Calculated properties

compound  system  theory  remark  result
clean (110) surface of tungsten  surface W atom (bonded to 10 W, and to C and Ru of the adsorbate; 0.1 Å above the adsorbate-free surface's top heavy atom) beside the adsorbed product of the step Ru(dmbd)(CO)3 → Ru(dmbd)(CO)2* + CO* (dmbd = 2,3-dimethylbutadiene), coverage 0.88 per nm²  RPBE ΔSCF on r2SCAN+rVV10 geometries  its lab check passed, but had no case like this; the product may have lower forms  E_B(W 4f7/2) (E_F = 0, calibrated to one experimental line) 31.25 eV; W 4f7/2 binding energy shift relative to the substrate peak -0.14 eV
W(110)/a-HfO2/W(110) stack with 6.2 extra O atoms per nm²  W atom (bonded to 3 O at 2.06 to 2.27 Å and 5 W at 2.65 to 3.13 Å; in the electrode's outer plane) in a stack  r2SCAN ΔSCF  atoms' shifts narrowly missed their lab check; one small model of the interface; the stack has a lower, rebuilt form  E_B(W 4f7/2) relative to E_F, calibrated to one measured peak 31.59 eV; W 4f binding energy shift relative to the average peak position in the electrode interior 0.52 eV